Simulation summary

Crystal, Symmetry, Method, Mean net atomic charge of Nb from Bader analysis [e], Mean net atomic charge of Fe from Bader analysis [e], Mean net atomic charge of Pt from Bader analysis [e]
NbFePt3, C2/c, r2SCAN meta-GGA, 1.56, 0.65, -0.74